First-principles data

We ran HISS on the point defect Cu_Ni in Zr4FeNi (I422, no. 97) (1/4 substitution) and found that its DOS near EF (about ±0.4 eV) is 0.651 states/eV per atom.

When a neutral Fe vacancy in Fe3Ge (Pm-3n) (32-atom cell) is calculated with DFT (PBEsol), the DOS near EF (about ±0.4 eV) is 0.814 states/eV per atom, the spin polarization P close to the Fermi level is -12.19 %, the total spin magnetic moment of the cell is 50.86 μB and the maximum spin magnetic moment on a single atom is 2.392 μB.

When the point defect V_Pt (q = 0) (site 3 of 3) in La2ScPt4Al3 (P-4m2, no. 115) (supercell of 30 atoms) is calculated with HSE06 hybrid DFT, the DOS near EF (about ±0.4 eV) is 0.564 states/eV per atom.

We ran HSE06 hybrid DFT on the point defect Ta_Nb in NbCo4Ni (F-43m, no. 216) (1/4 substitution) and found that its DOS near EF (about ±0.4 eV) is 0.470 states/eV per atom, its spin polarization P close to the Fermi level is -39.79 %, its total spin magnetic moment of the cell is 27.53 μB and its maximum spin magnetic moment on a single atom is 2.093 μB.

When the point defect Si_Sb (site 3 of 3) in GaBPSb (Cm, no. 8) (1/6 substitution) is calculated with HSE06 hybrid DFT, the DOS near EF (about ±0.4 eV) is 0.059 states/eV per atom.

When the point defect Ni_Bi in kusachiite (copper bismuth oxide) (1/8 substitution) is calculated with HSE06 hybrid DFT (remark: not the ground state), the DOS near EF (about ±0.4 eV) is 0.038 states/eV per atom, the spin polarization P close to the Fermi level is 93.84 %, the total spin magnetic moment of the cell is 5 μB and the maximum spin magnetic moment on a single atom is 1.669 μB.

We ran DFT (PBEsol) on the point defect Fe_As in enargite Cu3AsS4 (1/4 substitution) and found that its DOS near EF (about ±0.4 eV) is 0.304 states/eV per atom, its spin polarization P close to the Fermi level is 17.83 %, its total spin magnetic moment of the cell is 3.004 μB and its maximum spin magnetic moment on a single atom is 2.502 μB.

When the point defect Mg_Pt in PtTe (R-3m, no. 166) (dopant: Mg, 7.14%) is calculated with TASK, the DOS near EF (about ±0.4 eV) is 0.440 states/eV per atom.

We ran DFT (PBEsol) on the point defect Au_Cu (site 1 of 2) in SrCu3 (R-3m, no. 166) (1/24 substitution) and found that its DOS near EF (about ±0.4 eV) is 0.401 states/eV per atom.

We ran optB88-vdW on the point defect Hg_Zn in Hf4ZnGaN2 (P-6m2, no. 187) (1/4 substitution) and found that its DOS near EF (about ±0.4 eV) is 0.319 states/eV per atom.

When La4AlInO (I4mm, no. 107) is calculated with HSE06 hybrid DFT, the DOS near EF (about ±0.4 eV) is 0.509 states/eV per atom, the Voigt–Reuss–Hill shear modulus is 27.80 GPa, the aggregate Young's modulus Y (VRH) is 71.17 GPa, the highest phonon frequency at q = 0 for the cell used in the calculation is 328.5 cm⁻¹, the mixing energy relative to La4Al2O and La4In2O in the I4/mmm structure is -6.821 meV atom⁻¹ and the VRH Poisson's ratio is 0.280.

We ran HSE12s on the point defect Ag_Pt in Ru3PtPd2Si3 (Pm, no. 6) (1/4 substitution) and found that its DOS near EF (about ±0.4 eV) is 0.462 states/eV per atom.